First-principles data

According to HISS, the (110) surface of Ga2PBi in I-42d (10.4 Å film) (remark: doubtful: it includes the strain energy of another functional's geometry) has a surface formation energy of 0.6 J/m^2. At the GGA-PBEsol level, the (010) facet of monoclinic Ga₂Ge₂O₇ in C2/m (4.3 Å thick film) shows a valence band maximum below the vacuum level of 6.7 eV. According to r²SCAN, the (110) surface of TaNb4Mn5 in P4/mmm (8.6 Å film) has a surface formation energy of 2.5 J/m^2. According to r2SCAN+rVV10, hexagonal ScNbC₂ in P6₃/mmc (remark: doubtful: it includes the strain energy of another functional's geometry) has a formation energy per atom of -0.7 eV per atom. According to HSE, the (112̄0) facet of rhombohedral Pb₃Sn₂Se₄Te in R3m (8.6 Å thick film) has a valence band maximum below the vacuum level of 4.8 eV. According to r²SCAN, a neutral Vac_W center (next to 4 Mo, 2 Ta and 2 W) in monoclinic Ta₄W₃Mo₄ in C2/m (44-site supercell) has an electronic DOS in a window of about ±0.4 eV centered on the Fermi energy of 0.611 states/eV per atom. At the PET-OMAD-S+D3(BJ) (machine-learned potential) level, the (100) facet of orthorhombic ordered Cd₀.₂Hg₀.₆Zn₀.₂Te in Imm2 (6.8 Å thick film) shows a surface formation energy of 0.4 J/m^2. At the MACE-MPA-0 (machine-learned potential) level, rhombohedral MgFe₆Ge₄ in R3̄m shows a G_Hill of 41.05 GPa, a Hill-averaged Young's modulus of 110.4 GPa, a c11 of 198.9 GPa, a c12 of 107.2 GPa, a c13 of 60.76 GPa and a c33 of 215.2 GPa.